DFT results

Measurements on AlZr2 (phase not stated) find a band gap of 0 eV (metallic, no gap).
Task: estimate the HSE result for B82-AlZr2.
Answer: calculated band gap E_g 0.00 eV

Task: estimate the GGA-PBEsol result for the (11-20) surface of Sn3SeTe2 (P-3m1) (6.5 Å film).
Answer: calculated band gap E_g 0.00 eV

Task: estimate the HSE result for the (100) surface plane of tetragonal CuBaSi (P4/nmm) (6.2 Å thick film).
Answer: calculated band gap E_g 0.00 eV

Q: What does HISS give for the (010) surface of OsBiSe (P21/c) (16.0 Å film)?
A: The calculated band gap E_g is 0.50 eV.